## CaMgCu in P21/c, Li substituting for Mg, 1 in 8
DFT-r2SCAN results
average DOS within approximately ±0.4 eV of the Fermi level: 0.524 states/eV per atom

## Hf₃Ta₃Zr₂V in #146
vdW-DF3-opt1 results
average DOS within approximately ±0.4 eV of the Fermi level: 1.299 states/eV per atom

## YScCu in P4/nmm, neutral Cu vacancy, 24-atom cell
SCAN+rVV10 results
average DOS within approximately ±0.4 eV of the Fermi level: 1.091 states/eV per atom

## NbSn₄S₆Se₄ in #156, bismuth-for-selenium substitution (site 3 of 4), 1 in 12
HISS results
remark: doubtful: the cells may differ in a second way, such as a distortion that only some of them made, so their differences needn't come from the stated change
average DOS within approximately ±0.4 eV of the Fermi level: 0.097 states/eV per atom

## Sr₂CaRuO₆ in #14
DFT-PBEsol results
average DOS within approximately ±0.4 eV of the Fermi level: 0.391 states/eV per atom
DOS spin polarization near EF: 67.60 %
largest single-site spin moment (m_max): 1.071 μ_B

## Pt₄GaSn in #123, neutral antisite platinum on the tin sublattice, 24-atom cell
DFT-HSE06 results
average DOS within approximately ±0.4 eV of the Fermi level: 0.399 states/eV per atom

## SrPbCuO3 in C2/c
DFT-HSE06 results
average DOS within approximately ±0.4 eV of the Fermi level: 0.105 states/eV per atom

## Ge₇Si₄C in #8, neutral antisite germanium on the silicon sublattice (site 4 of 4), 36-atom cell
DFT-HSE06 results
average DOS within approximately ±0.4 eV of the Fermi level: 0.040 states/eV per atom

## Ag₄Al₃ in #146
LDA (VWN) results
average DOS within approximately ±0.4 eV of the Fermi level: 0.321 states/eV per atom

## ScZr₄Ni₅Sn₅ in #160, neutral vacant tin site (site 3 of 5), 45-atom cell
DFT-HSE06 results
remark: doubtful: the average over energy may be far from the value at the Fermi level itself, and can even change the other way
average DOS within approximately ±0.4 eV of the Fermi level: 0.258 states/eV per atom

## Ru4Pt3 in I4/mmm, neutral Ru-on-Pt antisite (next to 8 Pt and 4 Ru), 35-atom cell
DFT-HSE06 results
average DOS within approximately ±0.4 eV of the Fermi level: 0.704 states/eV per atom

## La₄CuO₇ in #12
DFT (LDA) results
average DOS within approximately ±0.4 eV of the Fermi level: 0.064 states/eV per atom

## AgCu₂GaS₄ in #121
r²SCAN+D3(BJ)-ATM results
average DOS within approximately ±0.4 eV of the Fermi level: 0.608 states/eV per atom

## Ni₆BSn₂ in #225, neutral vacant nickel site, 36-atom cell
DFT (LDA) results
average DOS within approximately ±0.4 eV of the Fermi level: 0.589 states/eV per atom

## Au₅Ag₅Al₂ in #12, nickel-for-aluminum substitution, 1 in 6
DFT-r2SCAN results
average DOS within approximately ±0.4 eV of the Fermi level: 0.291 states/eV per atom

## Ca₂Rh in #225, lead-for-rhodium substitution, 1 in 16
DFT-HSE06 results
average DOS within approximately ±0.4 eV of the Fermi level: 0.451 states/eV per atom

## Ag₅ZnIn in #123
WC results
average DOS within approximately ±0.4 eV of the Fermi level: 0.334 states/eV per atom

## zirconium ruthenium phosphide in #157
DFT-r2SCAN results
average DOS within approximately ±0.4 eV of the Fermi level: 0.484 states/eV per atom

## Mg₄As₃ in #220, silver-for-magnesium substitution, 1 in 16
DFT (LDA) results
average DOS within approximately ±0.4 eV of the Fermi level: 0.108 states/eV per atom

## YIr₄B₄ in #86, sulfur-for-boron substitution, 1 in 16
DFT-PBEsol results
average DOS within approximately ±0.4 eV of the Fermi level: 0.314 states/eV per atom

## Si2GeSn in Imm2, Sb substituting for Sn, 1 in 8
DFT-PBEsol results
average DOS within approximately ±0.4 eV of the Fermi level: 0.190 states/eV per atom

## Nb₄IrPd₃Si₄ in #6, neutral carbon interstitial defect, 24-atom cell
DFT-HSE06 results
average DOS within approximately ±0.4 eV of the Fermi level: 0.374 states/eV per atom

## Pt₃In₇ in #229, manganese-for-platinum substitution, 1 in 12
r²SCAN+rVV10 results
average DOS within approximately ±0.4 eV of the Fermi level: 0.267 states/eV per atom
DOS spin polarization near EF: -15.42 %
largest single-site spin moment (m_max): 3.749 μ_B

## ScVPd14 in P4/mmm
DFT-PBEsol results
average DOS within approximately ±0.4 eV of the Fermi level: 1.125 states/eV per atom
DOS spin polarization near EF: 3.81 %
largest single-site spin moment (m_max): 0.401 μ_B

## ZrZn3 in Pm-3m, neutral Zn-on-Zr antisite, 32-atom cell
TM results
average DOS within approximately ±0.4 eV of the Fermi level: 0.615 states/eV per atom

## GaAl2N2As in P1
HSE12s+SOC results
average DOS within approximately ±0.4 eV of the Fermi level: 0.037 states/eV per atom

## Ir₂Rh₃ in #2, neutral vacant rhodium site (site 1 of 3), 30-atom cell
BEEF-vdW results
average DOS within approximately ±0.4 eV of the Fermi level: 1.212 states/eV per atom

## VMoPtNi in #47
vdW-DF results
average DOS within approximately ±0.4 eV of the Fermi level: 0.895 states/eV per atom

## ZnRu₁₅Si₁₆ in #225
DFT (LDA) results
average DOS within approximately ±0.4 eV of the Fermi level: 0.230 states/eV per atom

## Sc₃AsTe₃ in #11, neutral vacant scandium site (next to 1 As and 5 Te), 28-atom cell
vdW-DF2 results
average DOS within approximately ±0.4 eV of the Fermi level: 0.371 states/eV per atom

## Zr3PdZn2 in P4/mmm, neutral Pd vacancy, 24-atom cell
r²SCAN+rVV10 results
average DOS within approximately ±0.4 eV of the Fermi level: 0.762 states/eV per atom

## 2H-tantalum(IV) selenide in #194
rVV10+SOC results
average DOS within approximately ±0.4 eV of the Fermi level: 0.655 states/eV per atom